Relaxed structures from a DFT study of F2 adsorbed on W(110), with half a layer of O in threefold hollows (2×1)

They can include metastable forms and reference structures, such as a clean host or a free molecule. Learned potentials proposed many of the starting structures, and made any amorphous part.

A slab (F2O8W64), relaxed in r2SCAN+rVV10 with the first 32 atoms held:
74
Lattice="10.9511 0 0 -3.6504 10.3248 0 0 0 25" pbc="T T F"
W 0.913 1.291 5
W 3.65 1.291 5
W 6.388 1.291 5
W 9.126 1.291 5
W 0 3.872 5
W 2.738 3.872 5
W 5.476 3.872 5
W 8.213 3.872 5
W -0.913 6.453 5
W 1.825 6.453 5
W 4.563 6.453 5
W 7.301 6.453 5
W -1.825 9.034 5
W 0.913 9.034 5
W 3.65 9.034 5
W 6.388 9.034 5
W 0 0 7.235
W 2.738 0 7.235
W 5.476 0 7.235
W 8.213 0 7.235
W -0.913 2.581 7.235
W 1.825 2.581 7.235
W 4.563 2.581 7.235
W 7.301 2.581 7.235
W -1.825 5.162 7.235
W 0.913 5.162 7.235
W 3.65 5.162 7.235
W 6.388 5.162 7.235
W -2.738 7.744 7.235
W 0 7.744 7.235
W 2.738 7.744 7.235
W 5.476 7.744 7.235
W 8.197 3.881 9.449
W 0.909 1.301 9.502
W 3.637 1.304 9.459
W 6.388 1.291 9.497
W 9.111 1.292 9.468
W -0.009 3.882 9.495
W 2.719 3.883 9.455
W 5.468 3.874 9.494
W 4.549 6.448 9.486
W -0.929 6.473 9.499
W 1.804 6.46 9.454
W 7.282 6.464 9.465
W 0.898 9.045 9.457
W 3.643 9.029 9.491
W 6.374 9.04 9.486
W -1.841 9.052 9.515
W 9.954 2.701 11.637
W 3.557 5.256 11.647
W 2.66 7.843 11.649
W 5.396 0.083 11.658
W 10.873 0.088 11.693
W 1.846 2.561 11.71
W 7.324 2.56 11.711
W 4.465 2.658 11.657
W 6.396 5.115 11.697
W 0.934 5.153 11.711
W 9.027 5.25 11.658
W 0.006 7.736 11.711
W 5.475 7.705 11.731
W 8.123 7.764 11.724
W -0.903 10.307 11.713
W 4.577 10.309 11.738
O 0.425 3.503 12.844
O 5.9 3.477 12.842
O 1.376 0.937 12.876
O 6.81 0.932 12.858
O 4.994 6.016 12.856
O -0.487 6.076 12.852
O 4.065 8.628 12.873
O -1.375 8.671 12.879
F 9.622 0.338 13.356
F 6.869 8.036 13.361

A slab (F2O8W64), relaxed in r2SCAN+rVV10 with the first 32 atoms held:
74
Lattice="10.9511 0 0 -3.6504 10.3248 0 0 0 25" pbc="T T F"
W 0.913 1.291 5
W 3.65 1.291 5
W 6.388 1.291 5
W 9.126 1.291 5
W 0 3.872 5
W 2.738 3.872 5
W 5.476 3.872 5
W 8.213 3.872 5
W -0.913 6.453 5
W 1.825 6.453 5
W 4.563 6.453 5
W 7.301 6.453 5
W -1.825 9.034 5
W 0.913 9.034 5
W 3.65 9.034 5
W 6.388 9.034 5
W 0 0 7.235
W 2.738 0 7.235
W 5.476 0 7.235
W 8.213 0 7.235
W -0.913 2.581 7.235
W 1.825 2.581 7.235
W 4.563 2.581 7.235
W 7.301 2.581 7.235
W -1.825 5.162 7.235
W 0.913 5.162 7.235
W 3.65 5.162 7.235
W 6.388 5.162 7.235
W -2.738 7.744 7.235
W 0 7.744 7.235
W 2.738 7.744 7.235
W 5.476 7.744 7.235
W 0.896 1.289 9.49
W 3.632 1.304 9.468
W 6.372 1.31 9.503
W 9.107 1.304 9.453
W -0.003 3.872 9.491
W 2.725 3.874 9.476
W 5.465 3.883 9.508
W 8.201 3.882 9.456
W -0.92 6.461 9.49
W 1.811 6.466 9.473
W 4.547 6.462 9.513
W 7.284 6.467 9.455
W -1.837 9.041 9.494
W 0.897 9.044 9.453
W 3.639 9.048 9.504
W 6.365 9.046 9.461
W 9.033 5.255 11.648
W 5.376 0.059 11.659
W 10.851 0.107 11.655
W 1.83 2.568 11.735
W 4.473 2.629 11.722
W 7.31 2.563 11.711
W 9.957 2.675 11.655
W 0.892 5.142 11.702
W 6.408 5.138 11.702
W 3.586 5.235 11.664
W -0.014 7.741 11.694
W 5.488 7.728 11.712
W 8.104 7.823 11.66
W 2.612 7.862 11.692
W -0.911 10.297 11.703
W 4.574 10.306 11.712
O -0.485 6.096 12.843
O 5.034 6.077 12.85
O -1.426 8.655 12.845
O 1.339 0.878 12.862
O 6.796 0.908 12.851
O 0.421 3.498 12.873
O 5.938 3.504 12.878
O 4.093 8.673 12.867
F 2.455 6.133 13.205
F 3.222 2.968 13.367

A slab (F2O8W64), relaxed in r2SCAN+rVV10 with the first 32 atoms held:
74
Lattice="10.9511 0 0 -3.6504 10.3248 0 0 0 25" pbc="T T F"
W 0.913 1.291 5
W 3.65 1.291 5
W 6.388 1.291 5
W 9.126 1.291 5
W 0 3.872 5
W 2.738 3.872 5
W 5.476 3.872 5
W 8.213 3.872 5
W -0.913 6.453 5
W 1.825 6.453 5
W 4.563 6.453 5
W 7.301 6.453 5
W -1.825 9.034 5
W 0.913 9.034 5
W 3.65 9.034 5
W 6.388 9.034 5
W 0 0 7.235
W 2.738 0 7.235
W 5.476 0 7.235
W 8.213 0 7.235
W -0.913 2.581 7.235
W 1.825 2.581 7.235
W 4.563 2.581 7.235
W 7.301 2.581 7.235
W -1.825 5.162 7.235
W 0.913 5.162 7.235
W 3.65 5.162 7.235
W 6.388 5.162 7.235
W -2.738 7.744 7.235
W 0 7.744 7.235
W 2.738 7.744 7.235
W 5.476 7.744 7.235
W 6.371 9.044 9.449
W 0.896 1.311 9.499
W 3.629 1.298 9.454
W 6.373 1.286 9.486
W 9.107 1.303 9.465
W -0.016 3.89 9.515
W 2.723 3.883 9.457
W 5.467 3.867 9.491
W 8.199 3.878 9.486
W -0.918 6.464 9.503
W 1.812 6.467 9.459
W 4.562 6.454 9.497
W 7.286 6.455 9.468
W -1.835 9.044 9.495
W 0.893 9.046 9.455
W 3.642 9.037 9.494
W 5.381 0.095 11.648
W 4.484 2.682 11.649
W 8.127 7.865 11.638
W 10.852 0.088 11.658
W 7.299 2.545 11.73
W 1.831 2.574 11.711
W 9.948 2.604 11.722
W 0.922 5.145 11.713
W 6.401 5.148 11.738
W 3.57 5.246 11.658
W 9.048 5.251 11.693
W 0.02 7.724 11.71
W 5.497 7.724 11.71
W 2.639 7.822 11.658
W -0.892 10.316 11.711
W 4.57 10.28 11.698
O 4.073 8.642 12.842
O -1.4 8.666 12.845
O 1.338 0.915 12.852
O 6.819 0.857 12.856
O 0.45 3.508 12.878
O 5.889 3.468 12.873
O -0.45 6.1 12.876
O 4.983 6.097 12.857
F 8.693 2.884 13.358
F 7.794 5.516 13.353

A slab (F2O8W64), relaxed in r2SCAN+rVV10 with the first 32 atoms held:
74
Lattice="10.9511 0 0 -3.6504 10.3248 0 0 0 25" pbc="T T F"
W 0.913 1.291 5
W 3.65 1.291 5
W 6.388 1.291 5
W 9.126 1.291 5
W 0 3.872 5
W 2.738 3.872 5
W 5.476 3.872 5
W 8.213 3.872 5
W -0.913 6.453 5
W 1.825 6.453 5
W 4.563 6.453 5
W 7.301 6.453 5
W -1.825 9.034 5
W 0.913 9.034 5
W 3.65 9.034 5
W 6.388 9.034 5
W 0 0 7.235
W 2.738 0 7.235
W 5.476 0 7.235
W 8.213 0 7.235
W -0.913 2.581 7.235
W 1.825 2.581 7.235
W 4.563 2.581 7.235
W 7.301 2.581 7.235
W -1.825 5.162 7.235
W 0.913 5.162 7.235
W 3.65 5.162 7.235
W 6.388 5.162 7.235
W -2.738 7.744 7.235
W 0 7.744 7.235
W 2.738 7.744 7.235
W 5.476 7.744 7.235
W 0.901 1.293 9.492
W 3.634 1.301 9.463
W 6.375 1.305 9.5
W 9.11 1.304 9.452
W -0.006 3.877 9.487
W 2.725 3.883 9.477
W 5.455 3.885 9.513
W 8.198 3.882 9.453
W -0.922 6.464 9.489
W 1.813 6.467 9.474
W 4.547 6.466 9.517
W 7.281 6.467 9.457
W -1.838 9.044 9.498
W 0.897 9.046 9.457
W 3.642 9.048 9.503
W 6.368 9.05 9.459
W 9.948 2.679 11.649
W 5.378 0.068 11.666
W 10.851 0.1 11.657
W 1.807 2.566 11.707
W 4.486 2.628 11.69
W 7.321 2.556 11.705
W 6.401 5.139 11.703
W 0.869 5.153 11.691
W 3.557 5.232 11.711
W 9.021 5.255 11.651
W -0.018 7.749 11.697
W 5.48 7.716 11.71
W 2.61 7.831 11.69
W 8.1 7.829 11.664
W -0.904 10.314 11.713
W 4.577 10.294 11.712
O -0.501 6.101 12.844
O -1.43 8.666 12.849
O 1.342 0.903 12.865
O 6.806 0.902 12.851
O 0.425 3.5 12.861
O 5.947 3.484 12.858
O 5.047 6.079 12.872
O 4.086 8.669 12.863
F 3.331 3.458 13.246
F 2.463 6.197 13.237

A slab (F2O8W64), relaxed in r2SCAN+rVV10 with the first 32 atoms held:
74
Lattice="10.9511 0 0 -3.6504 10.3248 0 0 0 25" pbc="T T F"
W 0.913 1.291 5
W 3.65 1.291 5
W 6.388 1.291 5
W 9.126 1.291 5
W 0 3.872 5
W 2.738 3.872 5
W 5.476 3.872 5
W 8.213 3.872 5
W -0.913 6.453 5
W 1.825 6.453 5
W 4.563 6.453 5
W 7.301 6.453 5
W -1.825 9.034 5
W 0.913 9.034 5
W 3.65 9.034 5
W 6.388 9.034 5
W 0 0 7.235
W 2.738 0 7.235
W 5.476 0 7.235
W 8.213 0 7.235
W -0.913 2.581 7.235
W 1.825 2.581 7.235
W 4.563 2.581 7.235
W 7.301 2.581 7.235
W -1.825 5.162 7.235
W 0.913 5.162 7.235
W 3.65 5.162 7.235
W 6.388 5.162 7.235
W -2.738 7.744 7.235
W 0 7.744 7.235
W 2.738 7.744 7.235
W 5.476 7.744 7.235
W 0.903 1.304 9.503
W 3.63 1.306 9.459
W 6.375 1.3 9.498
W 9.11 1.302 9.457
W -0.013 3.886 9.5
W 2.722 3.885 9.452
W 5.464 3.874 9.492
W 8.196 3.882 9.463
W -0.933 6.465 9.513
W 1.81 6.463 9.453
W 4.558 6.458 9.487
W 7.288 6.463 9.478
W -1.841 9.046 9.517
W 0.893 9.048 9.457
W 3.641 9.045 9.49
W 6.375 9.048 9.474
W 3.56 5.26 11.65
W 8.195 0.006 11.697
W 5.363 0.086 11.664
W 10.823 0.089 11.69
W 1.839 2.551 11.712
W 7.308 2.57 11.713
W 9.94 2.65 11.666
W 4.463 2.682 11.658
W 0.933 5.138 11.705
W 6.371 5.148 11.709
W 9.05 5.209 11.691
W 0.013 7.72 11.703
W 5.433 7.735 11.692
W 2.634 7.836 11.651
W 8.122 7.812 11.708
W -0.908 10.297 11.71
O 6.784 0.922 12.849
O 4.062 8.683 12.844
O 1.348 0.925 12.863
O 0.418 3.484 12.851
O 5.905 3.483 12.866
O -0.441 6.066 12.86
O 4.988 6.082 12.862
O -1.343 8.659 12.871
F 7.021 8.767 13.235
F 7.882 6.009 13.25

A slab (F2O8W64), relaxed in r2SCAN+rVV10 with the first 32 atoms held:
74
Lattice="10.9511 0 0 -3.6504 10.3248 0 0 0 25" pbc="T T F"
W 0.913 1.291 5
W 3.65 1.291 5
W 6.388 1.291 5
W 9.126 1.291 5
W 0 3.872 5
W 2.738 3.872 5
W 5.476 3.872 5
W 8.213 3.872 5
W -0.913 6.453 5
W 1.825 6.453 5
W 4.563 6.453 5
W 7.301 6.453 5
W -1.825 9.034 5
W 0.913 9.034 5
W 3.65 9.034 5
W 6.388 9.034 5
W 0 0 7.235
W 2.738 0 7.235
W 5.476 0 7.235
W 8.213 0 7.235
W -0.913 2.581 7.235
W 1.825 2.581 7.235
W 4.563 2.581 7.235
W 7.301 2.581 7.235
W -1.825 5.162 7.235
W 0.913 5.162 7.235
W 3.65 5.162 7.235
W 6.388 5.162 7.235
W -2.738 7.744 7.235
W 0 7.744 7.235
W 2.738 7.744 7.235
W 5.476 7.744 7.235
W 0.895 1.289 9.49
W 3.631 1.304 9.468
W 6.372 1.311 9.503
W 9.107 1.304 9.453
W -0.002 3.872 9.492
W 2.725 3.874 9.476
W 5.464 3.883 9.508
W 8.201 3.882 9.456
W -0.92 6.461 9.49
W 1.811 6.466 9.472
W 4.546 6.463 9.513
W 7.283 6.467 9.455
W -1.837 9.041 9.494
W 0.896 9.044 9.453
W 3.639 9.048 9.503
W 6.365 9.046 9.46
W 9.032 5.255 11.649
W 5.377 0.059 11.66
W 10.851 0.107 11.655
W 1.829 2.568 11.734
W 4.472 2.629 11.722
W 7.309 2.564 11.711
W 9.957 2.675 11.655
W 0.891 5.142 11.701
W 6.408 5.138 11.702
W 3.586 5.236 11.664
W -0.015 7.741 11.694
W 5.488 7.728 11.712
W 8.103 7.822 11.661
W 2.612 7.862 11.691
W -0.912 10.297 11.703
W 4.574 10.306 11.712
O -0.485 6.096 12.843
O -1.427 8.655 12.845
O 1.339 0.878 12.862
O 6.796 0.909 12.851
O 0.422 3.498 12.873
O 5.936 3.503 12.878
O 5.034 6.078 12.85
O 4.094 8.674 12.867
F 2.459 6.139 13.204
F 3.221 2.968 13.366

A slab (F2O8W64), relaxed in r2SCAN+rVV10 with the first 32 atoms held:
74
Lattice="10.9511 0 0 -3.6504 10.3248 0 0 0 25" pbc="T T F"
W 0.913 1.291 5
W 3.65 1.291 5
W 6.388 1.291 5
W 9.126 1.291 5
W 0 3.872 5
W 2.738 3.872 5
W 5.476 3.872 5
W 8.213 3.872 5
W -0.913 6.453 5
W 1.825 6.453 5
W 4.563 6.453 5
W 7.301 6.453 5
W -1.825 9.034 5
W 0.913 9.034 5
W 3.65 9.034 5
W 6.388 9.034 5
W 0 0 7.235
W 2.738 0 7.235
W 5.476 0 7.235
W 8.213 0 7.235
W -0.913 2.581 7.235
W 1.825 2.581 7.235
W 4.563 2.581 7.235
W 7.301 2.581 7.235
W -1.825 5.162 7.235
W 0.913 5.162 7.235
W 3.65 5.162 7.235
W 6.388 5.162 7.235
W -2.738 7.744 7.235
W 0 7.744 7.235
W 2.738 7.744 7.235
W 5.476 7.744 7.235
W 0.896 9.044 9.449
W 0.898 1.286 9.485
W 3.631 1.302 9.465
W 6.372 1.311 9.499
W 9.104 1.298 9.454
W -0.008 3.867 9.491
W 2.723 3.878 9.486
W 5.46 3.89 9.515
W 8.198 3.883 9.457
W -0.914 6.454 9.497
W 1.81 6.455 9.468
W 4.558 6.464 9.502
W 7.287 6.467 9.459
W -1.833 9.036 9.494
W 3.641 9.044 9.495
W 6.369 9.046 9.455
W 10.857 0.094 11.648
W 9.96 2.681 11.649
W 2.652 7.864 11.637
W 5.376 0.088 11.658
W 1.823 2.544 11.73
W 4.472 2.602 11.723
W 7.306 2.574 11.711
W 0.926 5.147 11.739
W 6.397 5.145 11.713
W 9.045 5.245 11.658
W 3.572 5.252 11.694
W 0.022 7.723 11.71
W 5.496 7.724 11.71
W 8.114 7.821 11.657
W -0.906 10.278 11.697
W 4.583 10.316 11.712
O -1.402 8.64 12.842
O 4.075 8.666 12.845
O 1.343 0.855 12.856
O 6.814 0.914 12.852
O 0.413 3.466 12.873
O 5.925 3.508 12.878
O -0.492 6.095 12.858
O 5.026 6.1 12.877
F 3.217 2.882 13.358
F 2.319 5.505 13.355

A slab (F2O8W64), relaxed in r2SCAN+rVV10 with the first 32 atoms held:
74
Lattice="10.9511 0 0 -3.6504 10.3248 0 0 0 25" pbc="T T F"
W 0.913 1.291 5
W 3.65 1.291 5
W 6.388 1.291 5
W 9.126 1.291 5
W 0 3.872 5
W 2.738 3.872 5
W 5.476 3.872 5
W 8.213 3.872 5
W -0.913 6.453 5
W 1.825 6.453 5
W 4.563 6.453 5
W 7.301 6.453 5
W -1.825 9.034 5
W 0.913 9.034 5
W 3.65 9.034 5
W 6.388 9.034 5
W 0 0 7.235
W 2.738 0 7.235
W 5.476 0 7.235
W 8.213 0 7.235
W -0.913 2.581 7.235
W 1.825 2.581 7.235
W 4.563 2.581 7.235
W 7.301 2.581 7.235
W -1.825 5.162 7.235
W 0.913 5.162 7.235
W 3.65 5.162 7.235
W 6.388 5.162 7.235
W -2.738 7.744 7.235
W 0 7.744 7.235
W 2.738 7.744 7.235
W 5.476 7.744 7.235
W 0.899 1.305 9.5
W 3.634 1.304 9.451
W 6.377 1.293 9.492
W 9.109 1.301 9.463
W -0.021 3.885 9.513
W 2.722 3.882 9.453
W 5.47 3.877 9.487
W 8.2 3.882 9.477
W -0.929 6.466 9.517
W 1.806 6.467 9.457
W 4.553 6.464 9.49
W 7.288 6.466 9.474
W -1.834 9.048 9.503
W 0.892 9.05 9.459
W 3.638 9.044 9.498
W 6.372 9.046 9.457
W 4.473 2.679 11.65
W 5.375 0.101 11.657
W 10.853 0.069 11.666
W 1.845 2.556 11.705
W 7.283 2.566 11.708
W 9.962 2.629 11.689
W 0.925 5.139 11.703
W 6.345 5.153 11.691
W 9.034 5.232 11.71
W 3.545 5.255 11.65
W 0.005 7.715 11.71
W 5.457 7.749 11.697
W 2.624 7.83 11.664
W 8.085 7.832 11.69
W -0.899 10.294 11.711
W 4.571 10.314 11.713
O 4.974 6.101 12.844
O 4.045 8.666 12.849
O 1.33 0.903 12.851
O 6.817 0.903 12.865
O 0.472 3.484 12.859
O 5.902 3.5 12.862
O -0.429 6.079 12.872
O -1.39 8.669 12.863
F 8.804 3.453 13.246
F 7.938 6.194 13.236

A slab (F2O8W64), relaxed in r2SCAN+rVV10 with the first 32 atoms held:
74
Lattice="10.9511 0 0 -3.6504 10.3248 0 0 0 25" pbc="T T F"
W 0.913 1.291 5
W 3.65 1.291 5
W 6.388 1.291 5
W 9.126 1.291 5
W 0 3.872 5
W 2.738 3.872 5
W 5.476 3.872 5
W 8.213 3.872 5
W -0.913 6.453 5
W 1.825 6.453 5
W 4.563 6.453 5
W 7.301 6.453 5
W -1.825 9.034 5
W 0.913 9.034 5
W 3.65 9.034 5
W 6.388 9.034 5
W 0 0 7.235
W 2.738 0 7.235
W 5.476 0 7.235
W 8.213 0 7.235
W -0.913 2.581 7.235
W 1.825 2.581 7.235
W 4.563 2.581 7.235
W 7.301 2.581 7.235
W -1.825 5.162 7.235
W 0.913 5.162 7.235
W 3.65 5.162 7.235
W 6.388 5.162 7.235
W -2.738 7.744 7.235
W 0 7.744 7.235
W 2.738 7.744 7.235
W 5.476 7.744 7.235
W 8.197 3.881 9.449
W 0.908 1.302 9.502
W 3.637 1.304 9.459
W 6.388 1.291 9.497
W 9.111 1.292 9.468
W -0.009 3.882 9.495
W 2.719 3.883 9.455
W 5.468 3.874 9.493
W 4.549 6.448 9.486
W -0.929 6.473 9.499
W 1.804 6.46 9.454
W 7.282 6.464 9.465
W 0.898 9.045 9.457
W 3.643 9.029 9.491
W 6.374 9.04 9.486
W -1.84 9.052 9.515
W 9.953 2.7 11.637
W 3.557 5.256 11.647
W 2.66 7.843 11.649
W 5.396 0.083 11.658
W 10.874 0.089 11.693
W 1.846 2.561 11.71
W 7.324 2.559 11.711
W 4.465 2.658 11.656
W 6.396 5.115 11.697
W 0.933 5.153 11.711
W 9.027 5.25 11.657
W 0.006 7.736 11.711
W 5.475 7.705 11.731
W 8.122 7.764 11.725
W -0.902 10.306 11.713
W 4.577 10.309 11.739
O 0.425 3.503 12.844
O 5.9 3.477 12.841
O 1.377 0.937 12.876
O 6.809 0.932 12.858
O 4.994 6.016 12.856
O -0.486 6.076 12.852
O 4.065 8.628 12.873
O -1.374 8.67 12.879
F 9.621 0.335 13.356
F 6.868 8.035 13.361

A slab (F2O8W64), relaxed in r2SCAN+rVV10 with the first 32 atoms held:
74
Lattice="10.9511 0 0 -3.6504 10.3248 0 0 0 25" pbc="T T F"
W 0.913 1.291 5
W 3.65 1.291 5
W 6.388 1.291 5
W 9.126 1.291 5
W 0 3.872 5
W 2.738 3.872 5
W 5.476 3.872 5
W 8.213 3.872 5
W -0.913 6.453 5
W 1.825 6.453 5
W 4.563 6.453 5
W 7.301 6.453 5
W -1.825 9.034 5
W 0.913 9.034 5
W 3.65 9.034 5
W 6.388 9.034 5
W 0 0 7.235
W 2.738 0 7.235
W 5.476 0 7.235
W 8.213 0 7.235
W -0.913 2.581 7.235
W 1.825 2.581 7.235
W 4.563 2.581 7.235
W 7.301 2.581 7.235
W -1.825 5.162 7.235
W 0.913 5.162 7.235
W 3.65 5.162 7.235
W 6.388 5.162 7.235
W -2.738 7.744 7.235
W 0 7.744 7.235
W 2.738 7.744 7.235
W 5.476 7.744 7.235
W 0.901 1.301 9.495
W 3.633 1.301 9.462
W 6.379 1.295 9.5
W 9.109 1.304 9.454
W -0.023 3.888 9.485
W 2.717 3.874 9.458
W 5.468 3.873 9.484
W 8.192 3.889 9.466
W -0.921 6.461 9.506
W 1.814 6.465 9.48
W 4.56 6.462 9.517
W 7.29 6.458 9.477
W -1.837 9.05 9.498
W 0.901 9.049 9.463
W 3.634 9.048 9.498
W 6.366 9.05 9.451
W 9.933 2.695 11.642
W 3.58 5.168 11.643
W 8.103 7.9 11.649
W 2.756 0.009 11.717
W 5.38 0.053 11.667
W 10.853 0.095 11.669
W 7.297 2.548 11.696
W 1.829 2.566 11.713
W 4.474 2.692 11.662
W 0.905 5.173 11.729
W 6.398 5.165 11.736
W 9.057 5.208 11.721
W -0.049 7.767 11.685
W 2.6 7.817 11.707
W 5.485 7.762 11.681
W 4.575 10.293 11.708
O 6.813 0.903 12.84
O 1.313 0.923 12.852
O 0.45 3.484 12.865
O 5.932 3.462 12.871
O -0.472 6.133 12.875
O 2.358 6.093 12.896
O -1.424 8.694 12.862
O 4.134 8.656 12.867
F 5.066 6.058 13.109
F 7.788 5.511 13.343

A slab (F2O8W64), relaxed in rev-vdW-DF2 with the first 32 atoms held:
74
Lattice="10.9873 0 0 -3.6624 10.3589 0 0 0 25.0825" pbc="T T F"
W 0.916 1.295 5.017
W 3.662 1.295 5.017
W 6.409 1.295 5.017
W 9.156 1.295 5.017
W 0 3.885 5.017
W 2.747 3.885 5.017
W 5.494 3.885 5.017
W 8.24 3.885 5.017
W -0.916 6.474 5.017
W 1.831 6.474 5.017
W 4.578 6.474 5.017
W 7.325 6.474 5.017
W -1.831 9.064 5.017
W 0.916 9.064 5.017
W 3.662 9.064 5.017
W 6.409 9.064 5.017
W 0 0 7.259
W 2.747 0 7.259
W 5.494 0 7.259
W 8.24 0 7.259
W -0.916 2.59 7.259
W 1.831 2.59 7.259
W 4.578 2.59 7.259
W 7.325 2.59 7.259
W -1.831 5.179 7.259
W 0.916 5.179 7.259
W 3.662 5.179 7.259
W 6.409 5.179 7.259
W -2.747 7.77 7.259
W 0 7.77 7.259
W 2.747 7.77 7.259
W 5.494 7.77 7.259
W 0.906 1.304 9.522
W 3.652 1.311 9.512
W 6.392 1.306 9.544
W 9.135 1.308 9.478
W -0.01 3.891 9.519
W 2.729 3.894 9.488
W 5.475 3.902 9.534
W 8.225 3.901 9.489
W -0.925 6.483 9.522
W 1.821 6.491 9.512
W 4.561 6.485 9.544
W 7.304 6.488 9.478
W -1.841 9.071 9.519
W 0.898 9.074 9.488
W 3.644 9.082 9.535
W 6.393 9.081 9.489
W 5.42 0.015 11.731
W 10.88 0.116 11.696
W 1.792 2.594 11.729
W 7.331 2.567 11.739
W 4.44 2.741 11.738
W 9.959 2.68 11.689
W 0.876 5.166 11.733
W 3.589 5.194 11.731
W 6.426 5.165 11.734
W 9.049 5.296 11.695
W 5.5 7.746 11.739
W -0.04 7.773 11.729
W 2.609 7.921 11.738
W 8.128 7.859 11.689
W -0.955 10.346 11.733
W 4.595 10.344 11.734
O 1.338 0.937 12.899
O 6.871 0.91 12.892
O 0.407 3.506 12.908
O 5.959 3.518 12.911
O -0.493 6.117 12.899
O 5.039 6.089 12.892
O -1.424 8.685 12.909
O 4.128 8.697 12.911
F 4.285 0.969 13.242
F 2.454 6.147 13.242

A slab (F2O8W64), relaxed in vdW-DF2 with the first 32 atoms held:
74
Lattice="11.2424 0 0 -3.7475 10.5994 0 0 0 25.665" pbc="T T F"
W 0.937 1.325 5.133
W 3.747 1.325 5.133
W 6.558 1.325 5.133
W 9.369 1.325 5.133
W 0 3.975 5.133
W 2.811 3.975 5.133
W 5.622 3.975 5.133
W 8.431 3.975 5.133
W -0.937 6.625 5.133
W 1.873 6.625 5.133
W 4.684 6.625 5.133
W 7.495 6.625 5.133
W -1.874 9.274 5.133
W 0.937 9.274 5.133
W 3.747 9.274 5.133
W 6.558 9.274 5.133
W 0 0 7.428
W 2.811 0 7.428
W 5.622 0 7.428
W 8.431 0 7.428
W -0.937 2.65 7.428
W 1.873 2.65 7.428
W 4.684 2.65 7.428
W 7.495 2.65 7.428
W -1.874 5.299 7.428
W 0.937 5.299 7.428
W 3.747 5.299 7.428
W 6.558 5.299 7.428
W -2.811 7.95 7.428
W 0 7.95 7.428
W 2.811 7.95 7.428
W 5.622 7.95 7.428
W 0.928 1.337 9.743
W 3.74 1.344 9.739
W 9.348 1.34 9.696
W -0.005 3.984 9.746
W 2.796 3.984 9.71
W 8.416 3.992 9.708
W -0.945 6.637 9.743
W 1.866 6.644 9.739
W 7.475 6.64 9.695
W -1.879 9.284 9.746
W 0.922 9.284 9.71
W 6.542 9.292 9.708
W 6.54 1.337 9.772
W 5.602 3.997 9.762
W 4.667 6.637 9.772
W 3.729 9.296 9.762
W 5.538 0.006 12.013
W 11.118 0.117 11.965
W 1.846 2.641 12.004
W 7.519 2.618 12.014
W 10.176 2.732 11.96
W 4.522 2.818 12.024
W 0.902 5.263 11.995
W 3.664 5.306 12.013
W 6.598 5.276 12.007
W 9.244 5.417 11.964
W -0.028 7.941 12.004
W 5.645 7.918 12.014
W 8.302 8.032 11.96
W 2.648 8.118 12.024
W -0.972 10.563 11.995
W 4.724 10.576 12.007
O 1.373 0.938 13.171
O 7.046 0.921 13.164
O 0.41 3.568 13.184
O 6.115 3.598 13.189
O -0.501 6.238 13.171
O 5.172 6.221 13.164
O -1.464 8.868 13.184
O 4.241 8.898 13.189
F 4.459 1.093 13.557
F 2.585 6.392 13.557

A slab (F2O8W64), relaxed in RPBE with the first 32 atoms held:
74
Lattice="11.0749 0 0 -3.6916 10.4415 0 0 0 25.2825" pbc="T T F"
W 0.923 1.306 5.056
W 3.691 1.306 5.056
W 6.46 1.306 5.056
W 9.229 1.306 5.056
W 0 3.916 5.056
W 2.769 3.916 5.056
W 5.538 3.916 5.056
W 8.306 3.916 5.056
W -0.923 6.526 5.056
W 1.846 6.526 5.056
W 4.615 6.526 5.056
W 7.383 6.526 5.056
W -1.846 9.136 5.056
W 0.923 9.136 5.056
W 3.691 9.136 5.056
W 6.46 9.136 5.056
W 0 0 7.317
W 2.769 0 7.317
W 5.538 0 7.317
W 8.306 0 7.317
W -0.923 2.61 7.317
W 1.846 2.61 7.317
W 4.615 2.61 7.317
W 7.384 2.61 7.317
W -1.846 5.22 7.317
W 0.923 5.22 7.317
W 3.691 5.22 7.317
W 6.46 5.22 7.317
W -2.769 7.831 7.317
W 0 7.831 7.317
W 2.769 7.831 7.317
W 5.538 7.831 7.317
W 0.921 1.306 9.601
W 3.685 1.312 9.587
W 6.453 1.313 9.618
W 9.21 1.315 9.559
W -0.013 3.915 9.594
W 2.744 3.927 9.565
W 5.521 3.939 9.606
W 8.29 3.932 9.563
W -0.924 6.526 9.601
W 1.839 6.533 9.587
W 4.607 6.534 9.617
W 7.364 6.535 9.559
W -1.859 9.136 9.594
W 0.898 9.148 9.565
W 3.675 9.16 9.606
W 6.444 9.153 9.563
W 10.981 0.105 11.782
W 1.828 2.578 11.825
W 7.394 2.588 11.834
W 10.052 2.707 11.771
W 4.504 2.785 11.771
W 6.473 5.218 11.834
W 9.136 5.325 11.782
W -0.019 7.799 11.824
W 5.549 7.809 11.834
W 8.205 7.927 11.771
W 2.658 8.005 11.771
W 4.628 10.439 11.835
W 5.453 0.004 11.861
W 0.917 5.195 11.857
W 3.608 5.226 11.861
W -0.929 10.415 11.856
O 1.346 0.92 13.007
O 6.922 0.935 13.016
O 0.427 3.491 13.007
O 5.996 3.538 13.001
O -0.499 6.141 13.007
O 5.077 6.156 13.016
O -1.419 8.711 13.007
O 4.151 8.759 13.002
F 4.228 0.424 13.51
F 2.384 5.649 13.51
